Computed values

Within RPBE on r2SCAN geometries, substitutional rhenium on an nickel site in a-Ni50Ta50 (sample mean, one value per site) (remark: the same calculation in r2SCAN missed its lab check; a learned potential made the glass; only 2 sites gave a value; sites were chosen for an easy hop of the host's atom) is found to have a Q − Q_self for the vacancy hop, with Ni as the self-diffusing atom (barrier difference less binding) of -0.24 eV.